DFT results

TiBaK2S4 in I-42m, no. 121 was studied in HSE06, where its computed least direct gap equals 2.95 eV. PaLaO4 in I41/amd, no. 141 was studied in r2SCAN, where its computed least direct gap equals 3.32 eV.